Calculated properties

formula & symmetry & theory & bulk modulus [GPa] \\
\hline
Th2Pt2In & P4/mbm & r2SCAN & 123 \\
AlTe & C2/m & r²SCAN+rVV10 & 21 \\
Zr2Si & I4/mcm & r²SCAN+rVV10 & 134 \\
PrMgPt & P-62m & r2SCAN & 81 \\
Al2In2Zn2AgLi3S10 & P1 & r²SCAN+rVV10 & 56 \\
HgBe4Ta2Hf10Si8Te4 & Cmmm & r²SCAN+rVV10 & 52 \\
AlMgYGeO6 & C2/c & r2SCAN & 148 \\
Ti29S30 & Cm & PBEsol & 150 \\
Sn2Lu2BaSe & Pmmn & r²SCAN+rVV10 & 61 \\
Ta2Sc3RbTe2O16 & P2/c & r2SCAN & 121 \\
Sr2AgB2O6 & C2/m & r2SCAN & 80 \\
Ba5Ni2Bi & I4/mcm & r2SCAN & 21 \\
NiCoAs2 & Pmma & r2SCAN & 141 \\
Be2CaN2 & I4/mcm & r2SCAN & 121 \\
Sn4TiO6 & P-421c & r2SCAN & 33 \\
Zr3HfSi5Se & Cmcm & r2SCAN & 129 \\
Mo8Sc3N16 & P2/m & r2SCAN & 258 \\
MnLiN & P4/mmm & r2SCAN & 78 \\
MgLi2Br4 & Cmmm & r²SCAN+rVV10 & 25 \\
LiAsTeO6 & R3 & r2SCAN & 74 \\
chalcopyrite SnBeAs2 & - & r²SCAN+rVV10 & 70 \\
HTeO3 & Pna21 & r²SCAN+D4 & 47 \\
CrTa5S4 & Aem2 & r2SCAN & 120 \\
RhNi18Mg17O36 & P-1 & r²SCAN+U & 190 \\